Simulation summary

When MnCo$_{7}$ (No. 225) (-1% biaxial strain in the (110) plane) is calculated with PBEsol+DMFT, the largest lasting moment of a d shell in the paramagnet is 2.114 μB and the largest instantaneous moment of a d shell is 2.780 μB.

We ran PBEsol+DMFT on MnTe2 (Cmce) (-1.6% biaxial strain in the (001) plane) and found that its largest lasting moment of a d shell in the paramagnet is 2.962 μB and its largest instantaneous moment of a d shell is 3.225 μB.